First-principles data

Formula & Symmetry & System & Theory & Remark & WF [eV] \\
\hline
MgScRhPd & - & (110) film, about 11 Å thick, with Cd for the outermost Mg & HISS & - & 4.07 \\
La$_{2}$NiGa$_{6}$ & Fm$\bar{3}$m & (111) face, 20.4 Å film & DFT (PBEsol) & - & 4.01 \\
RuIr$_{2}$Co & I4/mmm & (100) face, 5.6 Å film & N12 & doubtful & 4.82 \\
Y$_{2}$Au$_{2}$Pb & - & (100) thin film, about 8 Å thick, with Cd for the outermost Au & r2SCAN meta-GGA & - & 3.56 \\
Ti$_{2}$MoMn$_{3}$ & - & (110) thin film, about 8 Å thick, with Co for the outermost Mn & DFT (PBEsol) & - & 4.49 \\
LaZnAsN & P6$_{3}$mc & (11$\bar{2}$0) face, 8.0 Å film & DFT (PBEsol) & - & 4.11 \\
Mg$_{4}$Au$_{3}$In & R$\bar{3}$m & (10$\bar{1}$0) face, 5.4 Å film & HISS & doubtful: the cells may differ in a second way, such as a distortion that only some of them made, so their differences needn't come from the stated change & 4.05 \\
LaBiTe & Pnma & (100) surface, 12.0 Å film & HSE06 hybrid DFT & - & 4.36 \\